Computed values

Formula & Symmetry & Case & Functional & Remark & Result \\
\hline
TiN(001)/a-HfO2/TiN(001) stack with 5.2 extra O atoms per nm² & - & Ti atom (bonded to 5 N at 1.96 to 2.13 Å and 1 O at 2.24 Å; bonded to the added O; 2.0 Å into the electrode from the electrode's outer plane) at O on N's site (4.3 Å into the electrode from the electrode's outer plane) in a stack & PBEsol ΔSCF on r²SCAN geometries & atoms' shifts narrowly missed their lab check; one small model of the interface; the stack has a lower, rebuilt form & defect-induced shift in the Ti 2p binding energy of the same atom 0.13 eV; Ti 2p ΔBE, initial-state part (with defect minus without, same atom) 0.16 eV; final-state component of the Ti 2p CLS vs. the same atom in the defect-free cell -0.03 eV \\
anatase TiO2 & I41/amd & vanadium (V, which isn't a vacancy) on Ti's site, charge +1, atom: Ti with 6 O at 1.91 to 2.09 Å, 3.0 Å from the defect & HSE06 ΔSCF on r²SCAN geometries & such values missed their lab check, which had only other elements & change in titanium 2p binding energy from its perfect-crystal value 0.10 eV \\
TiN(001)/monoclinic ZrO2(010)/TiN(001) capacitor with excess oxygen (5.5 atoms/nm²) & - & Ti atom (bonded to 3 O at 1.91 to 2.05 Å and 3 N at 1.97 to 2.21 Å; bonded to the added N; 0.9 Å outside the electrode's outer plane) at interstitial N (0.7 Å outside the electrode's outer plane) in a stack & LAK ΔSCF on r²SCAN geometries & atoms' shifts narrowly missed their lab check; one small model of the interface; includes a wider rearrangement of the stack & defect-induced shift in the Ti 2p binding energy of the same atom -0.13 eV \\
TiN(111)/o-Hf0.5Zr0.5O2/TiN(111) capacitor with 5.6 excess O atoms/nm² & - & Ti atom (bonded to 3 N at 1.98 to 2.09 Å, 2 O at 2.17 to 2.18 Å and 1 Cl at 2.43 Å; bonded to the added Cl; in the electrode's outer plane that the polarization points away from) at Cl on O's site (1.6 Å into the orthorhombic Hf0.5Zr0.5O2 from the electrode's outer plane that the polarization points away from) in a stack & PBEsol ΔSCF on r²SCAN geometries & atoms' shifts narrowly missed their lab check; one small model of the interface; the oxide has a head-to-head domain wall & defect-induced shift in the Ti 2p binding energy of the same atom -0.38 eV; Ti 2p ΔBE, initial-state part (with defect minus without, same atom) -0.49 eV; final-state component of the Ti 2p CLS vs. the same atom in the defect-free cell 0.11 eV \\